With r²SCAN+rVV10, we obtain for a free-standing (011) film of 8 cation layers cut from polar orthorhombic (Pca21) HfO2 (polar axis c, with 2 × (O replaced by 2 F) on each face per 37 Å² cell) (remark: not checked against measurements) an average cation Bader charge in cation layer 7 (counted from the positive polar surface) of 2.68 e and an average cation Bader charge in cation layer 8 (counted from the positive polar surface) of 2.70 e. With r²SCAN+rVV10, we obtain for a freestanding (011)-oriented ZrO₂ thin film 12 cation layers thick, cut from the ferroelectric orthorhombic Pca2_1 phase (polarization along c, per 38 Å² cell: 3 H₂O on each side, 1 H⁺ removed from the positive side and added to the negative side) (remark: not checked against measurements) an average cation Bader charge in cation layer 7 (counted from the positive polar surface) of 2.68 e, an average cation Bader charge in cation layer 8 (counted from the positive polar surface) of 2.68 e, an average cation Bader charge in cation layer 9 (counted from the positive polar surface) of 2.68 e, an average cation Bader charge in cation layer 10 (counted from the positive polar surface) of 2.68 e, an average cation Bader charge in cation layer 11 (counted from the positive polar surface) of 2.68 e and an average cation Bader charge in cation layer 12 (counted from the positive polar surface) of 2.67 e. With r²SCAN+rVV10, we obtain for a free-standing (111) film of 8 cation layers cut from polar orthorhombic (Pca21) Hf0.5Zr0.5O2 (polar axis c, Hf and Zr in alternate planes, with 4 H2O taken up on each face per 45 Å² cell) (remark: not checked against measurements) an average cation Bader charge in cation layer 7 (counted from the positive polar surface) of 2.67 e and an average cation Bader charge in cation layer 8 (counted from the positive polar surface) of 2.68 e. With r²SCAN+rVV10, we obtain for a free-standing (010) film of 12 cation layers cut from θ (C2/m) Al2O3 (indexed on a 11.8 × 2.9 × 5.6 Å cell, bare) (remark: not checked against measurements) an average net cation charge from Bader analysis in cation layer 7, counted from the termination with the higher vacuum level of 2.50 e, an average net cation charge from Bader analysis in cation layer 8, counted from the termination with the higher vacuum level of 2.50 e, an average net cation charge from Bader analysis in cation layer 9, counted from the termination with the higher vacuum level of 2.50 e, an average net cation charge from Bader analysis in cation layer 10, counted from the termination with the higher vacuum level of 2.50 e, an average net cation charge from Bader analysis in cation layer 11, counted from the termination with the higher vacuum level of 2.49 e and an average net cation charge from Bader analysis in cation layer 12, counted from the termination with the higher vacuum level of 2.48 e.